Within r²SCAN, Gd2Mg3Si3O12 in I41/acd is found to have a density ρ of 5.08 g cm⁻³, a signed distance to the hull of all other phases (positive above) of 16 meV per atom and an E_coh of 6.32 eV atom⁻¹. Within r²SCAN, a (010)-oriented surface of PtSc2As in No. 63 is found to have an E_vac − E_F of 4.43 eV. Within r²SCAN, Zr4Sc2GeSe12 in No. 12 is found to have an elastic shear modulus of 24 GPa and a Young's modulus E of 57 GPa. Within r²SCAN, Pd4Ni in No. 139 is found to have a net magnetization of 0.43 Bohr magnetons per atom. V7FeAg7SrF48 in No. 8 was studied in r2SCANh, where its mean atomic volume equals 15.0 Å³ per atom. A (23-1)-oriented surface of AlThLa5Ge5 in No. 11 was studied in PBEsol, where its E_vac − E_F equals 3.30 eV. ScAl2Ge in I4/mmm was studied in r²SCAN, where its bulk modulus B_0 equals 93 GPa. When ZnGeAs2 (I-42d) is measured, the formation enthalpy is -73.2 kJ/mol. Within HSE06, chalcopyrite zinc germanium arsenide in No. 122 is found to have a formation energy of -0.23 eV atom⁻¹. zirconium monoboride in No. 166 was studied in r2SCAN+rVV10, where its mean atomic volume equals 13.8 Å³ per atom. AlCuTeS in No. 26 was studied in r²SCAN, where its density ρ equals 4.63 g cm⁻³, its signed distance to the hull of all other phases (positive above) equals 85 meV per atom and its E_coh equals 3.79 eV atom⁻¹. Fe2Al in P-3m1 was studied in r²SCAN, where its maximum on-site magnetic moment equals 2.55 Bohr magnetons, its μ_0M equals 1.51 T, its magnitude of the spin polarisation P at the Fermi energy equals 16 % and its lowest energy among non-FM spin configurations, referenced to FM equals 111 meV per magnetic atom. Within derived from HSE06, and from the study of doping limits (r2SCAN+rVV10, against HSE06's band edges), CdLi2GeSe4 in No. 31 is found to have an energy difference between the n-type and p-type doping limits of 1.21 eV.